First-principles data

Calculations on the yttrium rhodium silicide Y2RhSi [#38] with PBEsol+DMFT yield a largest lasting moment of a d shell in the paramagnet of 0.036 μB, a largest instantaneous moment of a d shell of 1.181 μB and a mass enhancement of the quasiparticles of 1.022.
Calculations on intermetallic HfCoGa5 [#123] with PBEsol+DMFT yield a largest lasting moment of a d shell in the paramagnet of 0.074 μB, a largest instantaneous moment of a d shell of 1.336 μB and a mass enhancement of the quasiparticles of 1.094.
Calculations on TiPt2Ni [P4/mmm] with PBEsol+DMFT yield a largest lasting moment of a d shell in the paramagnet of 0.091 μB, a largest instantaneous moment of a d shell of 1.567 μB and a mass enhancement of the quasiparticles of 1.190.
Calculations on the hafnium molybdenum vanadium nitride HfMoVN3 [#44] with PBEsol+DMFT yield a largest lasting moment of a d shell in the paramagnet of 0.701 μB, a largest instantaneous moment of a d shell of 1.884 μB and a mass enhancement of the quasiparticles of 1.653.
With PBEsol+DMFT, we obtain for MnPSe4 [#2] a largest lasting moment of a d shell in the paramagnet of 2.557 μB and a largest instantaneous moment of a d shell of 2.926 μB.
With PBEsol+DMFT, we obtain for the strontium chromium niobium oxide Sr2CrNbO6 [#12] (6 GPa) (remark: not the ground state) a largest lasting moment of a d shell in the paramagnet of 2.859 μB and a largest instantaneous moment of a d shell of 3.024 μB.
Calculations on intermetallic FePd4Au [#47] with PBEsol+DMFT yield a largest lasting moment of a d shell in the paramagnet of 2.999 μB and a largest instantaneous moment of a d shell of 3.102 μB.
Calculations on V3C2N [#71] (biaxially strained by +1.5% in the (001) plane, cell otherwise fixed) with PBEsol+DMFT yield a largest lasting moment of a d shell in the paramagnet of 0.222 μB, a largest instantaneous moment of a d shell of 1.751 μB and a mass enhancement of the quasiparticles of 1.304.